Calculations on the reaction Ti(HBr)N* → TiN* + HBr* on N/Ti-terminated TiN(100) with harmonic transition-state theory on rev-vdW-DF2 (remark: this method missed its lab check on barriers; freeing the products takes more than this barrier; only an estimate, as no saddle converged; a reactant or product has no intact minimum) yield a lg(k_fwd/s⁻¹) at 200 °C of 10.0, a lg(k_fwd/s⁻¹) at 300 °C of 10.4 and a lg(k_fwd/s⁻¹) at 400 °C of 10.7.